1. In2PdF5 in P4/mmm, no. 123: DFT (r2SCAN) unit-cell parameter a 5.939 angstrom, lattice constant c 4.236 angstrom, D_calc 4.791 g/cm^3, average nearest-neighbor distance ⟨dNN⟩ 2.234 angstrom, shortest F nearest-neighbour distance 1.962 angstrom, maximum distance from F to its first-shell neighbors 2.118 angstrom
2. CH7N7O4 in Pc, no. 7, biaxially strained by +2.4% in the (001) plane: DFT (LDA) (remark: doubtful) average electron effective mass 7.09 m0
3. InZnAsSe in R3m, no. 160, biaxially strained by +3% in the (0001) plane: DFT-PBEsol mean atomic volume 26.6 Å^3/atom
4. CdAu2GeS4 in Pmn21, no. 31, (100) biaxial strain, ε∥ = +1.6%, ε⊥ = 0: DFT-PBEsol (remark: doubtful) direction-averaged hole mass mh (harmonic mean) 0.733 m0